Within rev-vdW-DF2//r2SCAN+rVV10, the reaction SiCl2(g) + Cl* → SiCl3* (insertion in a surface bond) at a surface Si atom that is rebonded to a step on chlorine-passivated silicon (001) 2×1 surface having SB steps with rebonded edge atoms (4.73 nm² cell) (remark: not checked against measurements) is found to have an E_ads of the unreacted molecule (negative = bound) of -0.61 eV and an energy change on going from the separated reactants to the product of -1.71 eV.
Within PBEsol on HSE06 geometries, chlorine substituting for oxygen (Cl_O) in monoclinic ZrO2 (P21/c) (charge 0, spin 1/2, on the O site with 3 Zr at a mean 2.09 Å, about C1 symmetry, nucleus: Zr with 7 O at 2.06 to 2.30 Å, 5.58 Å from the atom with the most spin) (remark: not checked against measurements) is found to have a quadrupolar coupling constant of ⁹¹Zr of -25.1 MHz.